Simulation summary

the (100) orthorhombic tungsten aluminum oxide WAlO4 surface (space group Cmmm, #65) (slab thickness = 15.9 Å) was studied in r²SCAN (remark: doubtful), where its work function equals 7.1 eV.